Relaxed structures from a DFT study of Ta(NMe2)5 adsorbed on fluorinated rutile TiO2(110), with 5.2 terminal F and 5.2 bridging F per nm²

They can include metastable forms and reference structures, such as a clean host or a free molecule. Learned potentials proposed many of the starting structures, and made any amorphous part.

A slab (C10F12H42N5O72TaTi36), relaxed in r2SCAN+rVV10 with the first 54 atoms held:
178
Lattice="10.9719 0 0 3.3121 10.4601 0 0 0 35" pbc="T T F"
H 0.694 0.504 5
H 3.074 2.247 5
H 5.455 3.991 5
H 7.835 5.734 5
H 10.216 7.477 5
H 12.597 9.221 5
H 6.2 1.511 5.433
O 2.484 1.582 5.391
O 4.865 3.325 5.391
H 8.581 3.255 5.433
H 10.962 4.998 5.433
O 7.245 5.068 5.391
H 2.371 6.741 5.433
O 9.626 6.812 5.391
H 4.751 8.485 5.433
O 12.007 8.555 5.391
H 7.132 10.228 5.433
O 3.415 10.299 5.391
O 6.676 0.872 6.001
O 9.057 2.615 6.001
O 11.438 4.358 6.001
O 2.846 6.102 6.001
O 5.227 7.845 6.001
O 7.608 9.588 6.001
Ti 0 0 7.27
Ti 5.486 0 7.27
O 9.032 0.152 7.27
O 4.321 1.591 7.27
Ti 2.381 1.743 7.27
Ti 7.867 1.743 7.27
O 11.413 1.895 7.27
O 6.701 3.335 7.27
Ti 4.761 3.487 7.27
Ti 10.247 3.487 7.27
O 2.821 3.639 7.27
O 9.082 5.078 7.27
Ti 1.656 5.23 7.27
Ti 7.142 5.23 7.27
O 5.202 5.382 7.27
O 11.463 6.821 7.27
Ti 4.037 6.973 7.27
Ti 9.523 6.973 7.27
O 7.583 7.125 7.27
O 2.871 8.565 7.27
Ti 6.417 8.717 7.27
Ti 11.903 8.717 7.27
O 9.963 8.869 7.27
O 5.252 10.308 7.27
O 6.676 0.872 8.538
O 9.057 2.615 8.538
O 11.438 4.358 8.538
O 2.846 6.102 8.538
O 5.227 7.845 8.538
O 7.608 9.588 8.538
O 2.402 1.734 9.298
O 4.78 3.475 9.294
O 7.162 5.22 9.294
O 9.542 6.962 9.294
O 11.927 8.708 9.296
O 3.331 10.45 9.295
O 8.624 0.726 10.537
Ti 6.692 0.867 10.475
O 4.762 1.004 10.548
O 11.005 2.468 10.536
Ti 9.078 2.605 10.476
O 7.144 2.747 10.55
O 2.413 4.212 10.535
Ti 11.454 4.354 10.476
O 9.525 4.49 10.548
O 4.795 5.956 10.537
Ti 2.866 6.092 10.477
O 11.905 6.234 10.549
O 7.174 7.699 10.537
Ti 5.243 7.841 10.477
O 9.555 9.443 10.534
Ti 7.627 9.579 10.475
Ti 13.149 9.606 10.548
O 5.695 9.721 10.548
Ti 1.255 0.897 10.59
Ti 3.63 2.637 10.557
Ti 6.021 4.387 10.578
Ti 8.398 6.127 10.566
Ti 10.772 7.867 10.594
O 3.313 7.976 10.55
O 2.394 1.74 11.846
O 4.773 3.484 11.837
O 7.159 5.225 11.835
O 9.539 6.972 11.837
O 11.914 8.716 11.835
O 3.332 10.455 11.837
O 6.688 0.861 12.52
O 9.082 2.606 12.52
O 11.457 4.347 12.524
O 2.864 6.086 12.523
O 5.246 7.841 12.523
O 7.628 9.58 12.524
Ti 5.473 0.033 13.699
Ti 7.842 1.794 13.693
Ti 10.225 3.536 13.7
Ti 12.607 5.278 13.701
Ti 4.015 7.019 13.702
Ti 6.397 8.758 13.703
O 9.035 0.172 13.806
O 4.358 1.559 13.813
O 11.41 1.911 13.835
O 6.734 3.298 13.78
O 2.814 3.651 13.817
O 9.119 5.047 13.788
O 5.205 5.407 13.794
O 11.499 6.788 13.791
O 7.581 7.143 13.816
O 2.9 8.521 13.77
O 9.96 8.886 13.814
O 5.298 10.28 13.792
Ti 10.957 0.038 13.856
Ti 2.374 1.772 13.91
Ti 4.74 3.526 13.858
Ti 7.124 5.268 13.897
Ti 9.51 7.006 13.905
Ti 11.895 8.755 13.898
F 6.713 0.857 15.023
F 9.054 2.622 15.024
F 11.45 4.361 15.033
F 2.866 6.094 15.032
F 5.236 7.843 15.032
F 7.626 9.575 15.034
F 4.801 3.516 15.645
F 3.357 10.356 15.639
F 2.413 1.713 15.698
F 7.175 5.184 15.666
F 9.56 6.939 15.673
F 11.945 8.689 15.668
H 5.286 1.641 16.73
H 10.503 1.791 16.715
H 4.198 0.328 17.193
H 11.591 3.111 17.163
H 3.413 4.108 17.363
H 1.868 4.972 17.353
H 6.266 8.94 17.399
H 4.718 9.797 17.394
C 10.885 2.382 17.55
C 4.901 1.063 17.572
H 5.757 0.541 18.026
H 10.028 2.913 17.991
C 2.692 4.625 17.992
C 5.438 9.291 18.032
H 5.628 3.498 18.066
H 13.475 10.411 18.072
H 3.157 5.529 18.411
N 0.538 1.508 18.522
N 4.272 1.953 18.527
H 4.976 8.389 18.46
C 10.574 0.481 18.941
C 5.208 2.983 18.939
N 2.193 3.76 19.043
H 11.312 4.778 19.129
N 5.929 10.171 19.075
H 7.784 9.158 19.186
Ta 2.403 1.737 19.29
H 9.726 0.933 19.477
H 6.049 2.536 19.489
H 4.726 3.718 19.581
H 3.392 10.217 19.599
C 12.123 4.445 19.79
C 6.967 9.497 19.837
H 12.53 5.343 20.276
H 6.56 8.604 20.331
H 11.697 3.798 20.558
H 7.386 10.154 20.601
N 2.397 1.753 21.273
H 3.485 3.54 21.461
H 4.617 10.431 21.481
C 1.754 0.747 22.098
C 3.033 2.773 22.087
H 0.971 1.197 22.723
H 3.811 2.334 22.724
H 2.3 3.257 22.746
H 2.482 0.272 22.77

A slab (C10F12H42N5O72TaTi36), relaxed in r2SCAN+rVV10 with the first 54 atoms held:
178
Lattice="10.9719 0 0 3.3121 10.4601 0 0 0 35" pbc="T T F"
H 0.694 0.504 5
H 3.074 2.247 5
H 5.455 3.991 5
H 7.835 5.734 5
H 10.216 7.477 5
H 12.597 9.221 5
H 6.2 1.511 5.433
O 2.484 1.582 5.391
O 4.865 3.325 5.391
H 8.581 3.255 5.433
H 10.962 4.998 5.433
O 7.245 5.068 5.391
H 2.371 6.741 5.433
O 9.626 6.812 5.391
H 4.751 8.485 5.433
O 12.007 8.555 5.391
H 7.132 10.228 5.433
O 3.415 10.299 5.391
O 6.676 0.872 6.001
O 9.057 2.615 6.001
O 11.438 4.358 6.001
O 2.846 6.102 6.001
O 5.227 7.845 6.001
O 7.608 9.588 6.001
Ti 0 0 7.27
Ti 5.486 0 7.27
O 9.032 0.152 7.27
O 4.321 1.591 7.27
Ti 2.381 1.743 7.27
Ti 7.867 1.743 7.27
O 11.413 1.895 7.27
O 6.701 3.335 7.27
Ti 4.761 3.487 7.27
Ti 10.247 3.487 7.27
O 2.821 3.639 7.27
O 9.082 5.078 7.27
Ti 1.656 5.23 7.27
Ti 7.142 5.23 7.27
O 5.202 5.382 7.27
O 11.463 6.821 7.27
Ti 4.037 6.973 7.27
Ti 9.523 6.973 7.27
O 7.583 7.125 7.27
O 2.871 8.565 7.27
Ti 6.417 8.717 7.27
Ti 11.903 8.717 7.27
O 9.963 8.869 7.27
O 5.252 10.308 7.27
O 6.676 0.872 8.538
O 9.057 2.615 8.538
O 11.438 4.358 8.538
O 2.846 6.102 8.538
O 5.227 7.845 8.538
O 7.608 9.588 8.538
O 2.401 1.733 9.298
O 4.784 3.478 9.294
O 7.16 5.219 9.296
O 9.546 6.965 9.294
O 11.925 8.707 9.294
O 3.335 10.452 9.294
O 8.62 0.722 10.537
Ti 6.679 0.861 10.475
O 4.758 1 10.549
O 11.002 2.465 10.536
Ti 9.068 2.596 10.475
O 2.409 4.208 10.535
Ti 11.443 4.347 10.475
O 9.521 4.486 10.547
O 4.79 5.953 10.537
Ti 2.855 6.085 10.477
O 7.17 7.695 10.536
Ti 5.233 7.833 10.477
O 9.551 9.439 10.535
Ti 7.617 9.571 10.476
O 5.691 9.717 10.548
Ti 1.167 0.831 10.561
Ti 3.541 2.572 10.588
O 7.14 2.743 10.55
Ti 5.933 4.322 10.551
Ti 8.309 6.061 10.591
O 11.902 6.23 10.55
Ti 10.683 7.803 10.569
O 3.309 7.973 10.55
Ti 13.061 9.542 10.575
O 2.398 1.737 11.846
O 4.772 3.481 11.837
O 7.162 5.221 11.835
O 9.537 6.965 11.837
O 11.917 8.712 11.835
O 3.332 10.452 11.837
O 6.689 0.854 12.521
O 9.083 2.599 12.519
O 11.456 4.34 12.524
O 2.865 6.079 12.523
O 5.248 7.835 12.523
O 7.627 9.573 12.525
Ti 7.925 1.671 13.693
Ti 10.296 3.43 13.699
Ti 1.712 5.166 13.703
Ti 4.094 6.905 13.702
Ti 6.473 8.648 13.702
Ti 8.856 10.387 13.701
O 9.035 0.168 13.787
O 4.358 1.554 13.831
O 11.409 1.906 13.818
O 6.734 3.293 13.799
O 2.811 3.646 13.798
O 9.121 5.039 13.807
O 5.209 5.404 13.776
O 11.5 6.782 13.81
O 7.582 7.137 13.798
O 2.904 8.518 13.787
O 9.962 8.879 13.794
O 5.296 10.275 13.811
Ti 2.422 1.692 13.91
Ti 4.811 3.426 13.856
Ti 7.185 5.171 13.898
Ti 9.57 6.917 13.905
Ti 11.957 8.656 13.896
Ti 3.366 10.399 13.859
F 6.712 0.847 15.025
F 9.053 2.613 15.021
F 11.452 4.351 15.034
F 2.87 6.085 15.032
F 5.241 7.834 15.032
F 7.629 9.566 15.034
F 4.759 3.564 15.639
F 3.318 10.4 15.646
F 2.382 1.75 15.698
F 7.143 5.229 15.668
F 9.527 6.981 15.673
F 11.912 8.735 15.666
H 5.219 1.655 16.708
H 10.397 1.779 16.751
H 4.15 0.327 17.177
H 11.5 3.093 17.174
H 3.342 4.098 17.357
H 1.794 4.955 17.351
H 6.222 8.931 17.375
H 4.67 9.783 17.379
C 4.848 1.07 17.552
C 10.804 2.364 17.577
H 5.713 0.555 17.995
H 9.961 2.895 18.044
C 2.621 4.61 17.988
C 5.395 9.277 18.011
H 5.56 3.506 18.061
H 13.421 10.381 18.077
H 3.083 5.515 18.409
H 4.937 8.373 18.438
N 0.478 1.482 18.528
N 4.217 1.948 18.516
C 10.526 0.444 18.947
C 5.147 2.981 18.932
N 2.127 3.74 19.039
H 11.249 4.763 19.134
N 5.886 10.156 19.055
H 7.747 9.154 19.154
Ta 2.349 1.72 19.281
H 9.681 0.885 19.497
H 5.993 2.536 19.476
H 4.663 3.708 19.581
H 3.356 10.177 19.592
C 12.058 4.421 19.791
C 6.931 9.486 19.81
H 12.467 5.313 20.287
H 6.531 8.588 20.302
H 11.63 3.768 20.553
H 7.35 10.142 20.575
N 2.349 1.728 21.264
H 3.417 3.526 21.456
H 4.59 10.393 21.467
C 1.72 0.711 22.086
C 2.975 2.752 22.08
H 0.934 1.149 22.716
H 3.76 2.319 22.715
H 2.238 3.225 22.742
H 2.455 0.242 22.754

A slab (C10F12H42N5O72TaTi36), relaxed in r2SCAN+rVV10 with the first 54 atoms held:
178
Lattice="10.9719 0 0 3.3121 10.4601 0 0 0 35" pbc="T T F"
H 0.694 0.504 5
H 3.074 2.247 5
H 5.455 3.991 5
H 7.835 5.734 5
H 10.216 7.477 5
H 12.597 9.221 5
H 6.2 1.511 5.433
O 2.484 1.582 5.391
O 4.865 3.325 5.391
H 8.581 3.255 5.433
H 10.962 4.998 5.433
O 7.245 5.068 5.391
H 2.371 6.741 5.433
O 9.626 6.812 5.391
H 4.751 8.485 5.433
O 12.007 8.555 5.391
H 7.132 10.228 5.433
O 3.415 10.299 5.391
O 6.676 0.872 6.001
O 9.057 2.615 6.001
O 11.438 4.358 6.001
O 2.846 6.102 6.001
O 5.227 7.845 6.001
O 7.608 9.588 6.001
Ti 0 0 7.27
Ti 5.486 0 7.27
O 9.032 0.152 7.27
O 4.321 1.591 7.27
Ti 2.381 1.743 7.27
Ti 7.867 1.743 7.27
O 11.413 1.895 7.27
O 6.701 3.335 7.27
Ti 4.761 3.487 7.27
Ti 10.247 3.487 7.27
O 2.821 3.639 7.27
O 9.082 5.078 7.27
Ti 1.656 5.23 7.27
Ti 7.142 5.23 7.27
O 5.202 5.382 7.27
O 11.463 6.821 7.27
Ti 4.037 6.973 7.27
Ti 9.523 6.973 7.27
O 7.583 7.125 7.27
O 2.871 8.565 7.27
Ti 6.417 8.717 7.27
Ti 11.903 8.717 7.27
O 9.963 8.869 7.27
O 5.252 10.308 7.27
O 6.676 0.872 8.538
O 9.057 2.615 8.538
O 11.438 4.358 8.538
O 2.846 6.102 8.538
O 5.227 7.845 8.538
O 7.608 9.588 8.538
O 2.402 1.733 9.298
O 4.78 3.475 9.294
O 7.162 5.22 9.294
O 9.541 6.962 9.294
O 11.927 8.708 9.296
O 3.331 10.449 9.294
O 8.624 0.726 10.537
Ti 6.694 0.869 10.475
O 4.762 1.003 10.548
O 11.005 2.468 10.536
Ti 9.081 2.606 10.476
O 7.143 2.747 10.55
O 2.412 4.211 10.535
Ti 11.456 4.356 10.476
O 9.525 4.49 10.548
O 4.794 5.956 10.537
Ti 2.869 6.093 10.477
O 11.905 6.233 10.549
O 7.174 7.699 10.537
Ti 5.246 7.842 10.477
O 9.555 9.442 10.534
Ti 7.63 9.58 10.475
Ti 13.152 9.608 10.549
O 5.695 9.721 10.548
Ti 1.259 0.899 10.588
Ti 3.634 2.64 10.56
Ti 6.023 4.388 10.577
Ti 8.401 6.129 10.568
Ti 10.775 7.87 10.592
O 3.313 7.976 10.55
O 2.393 1.74 11.846
O 4.773 3.483 11.838
O 7.159 5.224 11.835
O 9.539 6.971 11.837
O 11.914 8.715 11.836
O 3.332 10.454 11.837
O 6.688 0.86 12.52
O 9.081 2.606 12.52
O 11.456 4.346 12.525
O 2.863 6.083 12.523
O 5.245 7.84 12.523
O 7.628 9.579 12.524
Ti 5.472 0.032 13.699
Ti 7.841 1.792 13.693
Ti 10.224 3.535 13.7
Ti 12.607 5.276 13.703
Ti 4.014 7.018 13.702
Ti 6.396 8.757 13.702
O 9.034 0.171 13.806
O 4.358 1.558 13.814
O 11.409 1.909 13.835
O 6.734 3.297 13.78
O 2.813 3.649 13.819
O 9.119 5.046 13.788
O 5.204 5.406 13.796
O 11.498 6.787 13.792
O 7.58 7.142 13.815
O 2.899 8.519 13.769
O 9.96 8.886 13.814
O 5.298 10.278 13.791
Ti 10.957 0.038 13.855
Ti 2.374 1.772 13.911
Ti 4.741 3.525 13.861
Ti 7.124 5.268 13.897
Ti 9.51 7.006 13.905
Ti 11.896 8.753 13.899
F 6.711 0.856 15.023
F 9.052 2.621 15.024
F 11.449 4.359 15.034
F 2.865 6.093 15.032
F 5.236 7.842 15.032
F 7.625 9.573 15.033
F 4.802 3.511 15.647
F 3.358 10.35 15.637
F 2.412 1.711 15.698
F 7.175 5.183 15.666
F 9.559 6.938 15.673
F 11.944 8.689 15.669
H 5.255 1.618 16.724
H 10.485 1.771 16.714
H 4.18 0.296 17.194
H 11.581 3.083 17.162
H 3.409 4.075 17.377
H 1.864 4.936 17.358
H 6.248 8.903 17.393
H 4.701 9.763 17.387
C 10.873 2.357 17.549
C 4.882 1.034 17.568
H 5.746 0.515 18.01
H 10.02 2.891 17.995
C 2.684 4.59 18.002
C 5.42 9.255 18.024
H 5.616 3.462 18.081
H 13.459 10.383 18.059
H 3.145 5.495 18.425
N 0.523 1.476 18.517
N 4.258 1.916 18.533
H 4.956 8.354 18.452
C 10.556 0.45 18.93
C 5.196 2.941 18.951
N 2.181 3.723 19.05
H 11.303 4.747 19.133
N 5.911 10.133 19.069
H 7.768 9.124 19.177
Ta 2.387 1.699 19.29
H 9.709 0.901 19.466
H 6.037 2.49 19.497
H 4.716 3.673 19.599
H 3.372 10.182 19.587
C 12.11 4.408 19.795
C 6.95 9.459 19.829
H 12.517 5.302 20.287
H 6.543 8.562 20.32
H 11.678 3.759 20.559
H 7.368 10.113 20.596
N 2.378 1.707 21.274
H 3.463 3.495 21.471
H 4.603 10.381 21.472
C 1.737 0.695 22.093
C 3.012 2.724 22.093
H 0.954 1.14 22.721
H 3.792 2.283 22.728
H 2.466 0.219 22.763
H 2.278 3.203 22.755

A slab (C10F12H42N5O72TaTi36), relaxed in r2SCAN+rVV10 with the first 54 atoms held:
178
Lattice="10.9719 0 0 3.3121 10.4601 0 0 0 35" pbc="T T F"
H 0.694 0.504 5
H 3.074 2.247 5
H 5.455 3.991 5
H 7.835 5.734 5
H 10.216 7.477 5
H 12.597 9.221 5
H 6.2 1.511 5.433
O 2.484 1.582 5.391
O 4.865 3.325 5.391
H 8.581 3.255 5.433
H 10.962 4.998 5.433
O 7.245 5.068 5.391
H 2.371 6.741 5.433
O 9.626 6.812 5.391
H 4.751 8.485 5.433
O 12.007 8.555 5.391
H 7.132 10.228 5.433
O 3.415 10.299 5.391
O 6.676 0.872 6.001
O 9.057 2.615 6.001
O 11.438 4.358 6.001
O 2.846 6.102 6.001
O 5.227 7.845 6.001
O 7.608 9.588 6.001
Ti 0 0 7.27
Ti 5.486 0 7.27
O 9.032 0.152 7.27
O 4.321 1.591 7.27
Ti 2.381 1.743 7.27
Ti 7.867 1.743 7.27
O 11.413 1.895 7.27
O 6.701 3.335 7.27
Ti 4.761 3.487 7.27
Ti 10.247 3.487 7.27
O 2.821 3.639 7.27
O 9.082 5.078 7.27
Ti 1.656 5.23 7.27
Ti 7.142 5.23 7.27
O 5.202 5.382 7.27
O 11.463 6.821 7.27
Ti 4.037 6.973 7.27
Ti 9.523 6.973 7.27
O 7.583 7.125 7.27
O 2.871 8.565 7.27
Ti 6.417 8.717 7.27
Ti 11.903 8.717 7.27
O 9.963 8.869 7.27
O 5.252 10.308 7.27
O 6.676 0.872 8.538
O 9.057 2.615 8.538
O 11.438 4.358 8.538
O 2.846 6.102 8.538
O 5.227 7.845 8.538
O 7.608 9.588 8.538
O 2.401 1.733 9.298
O 4.784 3.478 9.294
O 7.161 5.219 9.296
O 9.546 6.965 9.294
O 11.926 8.707 9.294
O 3.335 10.452 9.294
O 8.62 0.722 10.537
Ti 6.679 0.86 10.475
O 4.758 1 10.549
O 11.002 2.465 10.536
Ti 9.066 2.597 10.475
O 2.409 4.208 10.535
Ti 11.443 4.345 10.475
O 9.521 4.486 10.547
O 4.791 5.953 10.537
Ti 2.854 6.084 10.477
O 7.171 7.695 10.537
Ti 5.231 7.833 10.477
O 9.551 9.439 10.535
Ti 7.617 9.569 10.476
O 5.692 9.717 10.548
Ti 1.162 0.827 10.56
Ti 3.537 2.567 10.589
O 7.14 2.743 10.551
Ti 5.927 4.318 10.551
Ti 8.304 6.057 10.592
O 11.902 6.229 10.551
Ti 10.679 7.797 10.57
O 3.309 7.973 10.55
Ti 13.055 9.539 10.577
O 2.399 1.737 11.847
O 4.773 3.481 11.838
O 7.162 5.221 11.836
O 9.538 6.965 11.838
O 11.917 8.712 11.836
O 3.332 10.452 11.838
O 6.69 0.853 12.521
O 9.083 2.599 12.52
O 11.456 4.34 12.525
O 2.866 6.079 12.524
O 5.248 7.835 12.523
O 7.628 9.573 12.525
Ti 7.925 1.672 13.694
Ti 10.296 3.431 13.699
Ti 1.712 5.167 13.703
Ti 4.094 6.905 13.703
Ti 6.472 8.649 13.702
Ti 8.856 10.388 13.701
O 9.036 0.167 13.788
O 4.358 1.554 13.831
O 11.41 1.906 13.819
O 6.735 3.293 13.8
O 2.812 3.646 13.799
O 9.121 5.039 13.808
O 5.21 5.404 13.776
O 11.501 6.782 13.811
O 7.583 7.137 13.798
O 2.905 8.518 13.788
O 9.963 8.879 13.795
O 5.297 10.275 13.812
Ti 2.421 1.693 13.912
Ti 4.811 3.426 13.857
Ti 7.185 5.172 13.899
Ti 9.569 6.918 13.905
Ti 11.957 8.656 13.898
Ti 3.367 10.399 13.861
F 6.713 0.847 15.025
F 9.054 2.613 15.023
F 11.453 4.351 15.034
F 2.871 6.085 15.033
F 5.241 7.834 15.032
F 7.629 9.565 15.034
F 4.76 3.563 15.64
F 3.319 10.399 15.647
F 2.383 1.751 15.699
F 7.144 5.229 15.669
F 9.527 6.98 15.674
F 11.913 8.735 15.668
H 5.201 1.643 16.697
H 10.406 1.781 16.755
H 4.136 0.316 17.176
H 11.513 3.09 17.183
H 3.343 4.088 17.365
H 1.797 4.949 17.367
H 6.217 8.922 17.382
H 4.666 9.774 17.387
C 4.837 1.057 17.544
C 10.812 2.364 17.583
H 5.707 0.542 17.979
H 9.97 2.898 18.049
C 2.626 4.602 18
C 5.391 9.268 18.019
H 5.565 3.487 18.055
H 13.419 10.383 18.08
H 3.092 5.506 18.418
H 4.934 8.363 18.446
N 0.482 1.478 18.535
N 4.216 1.935 18.515
C 5.153 2.964 18.927
C 10.526 0.443 18.951
N 2.136 3.733 19.052
N 5.883 10.145 19.064
H 11.258 4.756 19.159
H 7.746 9.146 19.159
Ta 2.352 1.711 19.288
H 9.684 0.884 19.504
H 5.998 2.516 19.469
H 4.673 3.694 19.578
H 3.355 10.172 19.593
C 12.073 4.416 19.811
C 6.93 9.474 19.816
H 12.486 5.309 20.302
H 6.53 8.573 20.305
H 11.65 3.765 20.578
H 7.347 10.128 20.583
N 2.357 1.716 21.271
H 3.449 3.5 21.463
H 4.576 10.394 21.475
C 1.715 0.707 22.094
C 2.997 2.731 22.087
H 0.935 1.155 22.723
H 3.777 2.288 22.721
H 2.444 0.228 22.762
H 2.267 3.214 22.751

A slab (C10F12H42N5O72TaTi36), relaxed in r2SCAN+rVV10 with the first 54 atoms held:
178
Lattice="10.9719 0 0 3.3121 10.4601 0 0 0 35" pbc="T T F"
H 0.694 0.504 5
H 3.074 2.247 5
H 5.455 3.991 5
H 7.835 5.734 5
H 10.216 7.477 5
H 12.597 9.221 5
H 6.2 1.511 5.433
O 2.484 1.582 5.391
O 4.865 3.325 5.391
H 8.581 3.255 5.433
H 10.962 4.998 5.433
O 7.245 5.068 5.391
H 2.371 6.741 5.433
O 9.626 6.812 5.391
H 4.751 8.485 5.433
O 12.007 8.555 5.391
H 7.132 10.228 5.433
O 3.415 10.299 5.391
O 6.676 0.872 6.001
O 9.057 2.615 6.001
O 11.438 4.358 6.001
O 2.846 6.102 6.001
O 5.227 7.845 6.001
O 7.608 9.588 6.001
Ti 0 0 7.27
Ti 5.486 0 7.27
O 9.032 0.152 7.27
O 4.321 1.591 7.27
Ti 2.381 1.743 7.27
Ti 7.867 1.743 7.27
O 11.413 1.895 7.27
O 6.701 3.335 7.27
Ti 4.761 3.487 7.27
Ti 10.247 3.487 7.27
O 2.821 3.639 7.27
O 9.082 5.078 7.27
Ti 1.656 5.23 7.27
Ti 7.142 5.23 7.27
O 5.202 5.382 7.27
O 11.463 6.821 7.27
Ti 4.037 6.973 7.27
Ti 9.523 6.973 7.27
O 7.583 7.125 7.27
O 2.871 8.565 7.27
Ti 6.417 8.717 7.27
Ti 11.903 8.717 7.27
O 9.963 8.869 7.27
O 5.252 10.308 7.27
O 6.676 0.872 8.538
O 9.057 2.615 8.538
O 11.438 4.358 8.538
O 2.846 6.102 8.538
O 5.227 7.845 8.538
O 7.608 9.588 8.538
O 2.4 1.734 9.31
O 4.787 3.478 9.302
O 7.159 5.221 9.32
O 9.542 6.963 9.312
O 11.923 8.709 9.319
O 3.328 10.444 9.302
O 8.624 0.721 10.544
Ti 1.158 0.825 10.491
Ti 6.693 0.857 10.47
O 4.755 1.008 10.546
O 11.009 2.462 10.535
Ti 3.637 2.641 10.487
Ti 9.068 2.61 10.469
O 2.412 4.201 10.534
Ti 11.456 4.34 10.475
O 4.793 5.95 10.543
Ti 2.855 6.094 10.469
O 7.173 7.696 10.544
Ti 5.243 7.829 10.47
O 9.553 9.438 10.542
Ti 7.615 9.586 10.47
O 5.689 9.725 10.546
O 7.14 2.749 10.56
Ti 6.013 4.382 10.627
O 9.521 4.49 10.553
Ti 8.363 6.101 10.577
O 11.9 6.232 10.553
Ti 10.716 7.825 10.581
O 3.306 7.976 10.559
Ti 13.065 9.545 10.624
O 0.022 0.009 11.845
O 4.758 3.482 11.846
O 2.403 1.728 11.86
O 7.164 5.22 11.859
O 9.539 6.966 11.856
O 11.916 8.706 11.86
O 6.686 0.864 12.518
O 9.097 2.602 12.525
O 11.452 4.345 12.53
O 2.856 6.065 12.523
O 5.238 7.842 12.514
O 7.626 9.581 12.522
Ti 2.422 1.703 13.655
Ti 7.894 1.727 13.689
Ti 10.265 3.479 13.715
Ti 1.668 5.217 13.713
Ti 4.051 6.95 13.688
Ti 6.442 8.689 13.689
Ti 8.828 10.437 13.701
O 9.026 0.167 13.802
O 4.361 1.555 13.84
O 6.736 3.295 13.836
O 9.115 5.036 13.844
O 5.205 5.407 13.791
O 11.503 6.786 13.842
O 7.575 7.14 13.821
O 2.905 8.522 13.823
O 9.962 8.889 13.828
O 5.294 10.27 13.831
O 11.46 1.927 13.889
Ti 4.775 3.476 13.857
O 2.782 3.612 13.879
Ti 7.154 5.215 13.944
Ti 9.544 6.957 13.915
Ti 11.928 8.709 13.945
Ti 3.337 10.449 13.857
F 6.71 0.857 15.038
F 5.238 7.824 15.035
F 9.079 2.588 15.063
F 11.435 4.374 15.076
F 2.876 6.077 15.06
F 7.618 9.569 15.061
F 10.955 0.01 15.661
F 4.728 3.573 15.661
F 7.122 5.242 15.733
F 9.507 7.005 15.709
F 11.919 8.74 15.734
F 2.665 1.416 16.02
H 11.614 2.284 16.362
H 2.299 3.52 16.412
H 6.402 2.275 16.817
H 6.397 7.618 16.934
H 3.931 8.373 16.876
H 9.216 9.34 16.913
H 7.113 0.065 17.328
H 10.409 1.525 17.362
C 11.191 2.28 17.355
C 2.432 3.866 17.425
H 3.406 4.348 17.476
N 5.142 0.756 17.58
H 10.763 3.254 17.603
N 5.578 9.43 17.642
C 9.447 10.139 17.618
C 5.795 2.06 17.697
H 1.654 4.58 17.7
C 6.542 8.337 17.743
H 7.57 8.693 17.652
Ta 3.192 0.663 17.816
H 5.073 2.871 17.78
C 4.211 8.962 17.751
H 3.516 9.793 17.815
N 1.218 1.859 18.361
N 2.461 2.734 18.387
H 6.448 2.075 18.581
H 4.111 8.321 18.64
H 9.523 9.713 18.627
H 6.444 7.828 18.71
H 10.726 1 19.519
H 3.78 3.736 19.618
C 11.497 1.757 19.652
C 2.784 3.305 19.707
N 3.469 0.268 19.808
H 11.014 2.7 19.924
H 5.24 1.393 20.048
H 2.08 4.1 19.965
H 5.072 9.529 20.108
H 1.188 1.426 20.44
H 2.809 2.543 20.473
C 4.587 0.731 20.61
C 5.944 9.893 20.646
H 6.51 9.027 21.017
H 8.498 10.342 20.968
H 4.251 1.272 21.51
H 5.592 10.43 21.544
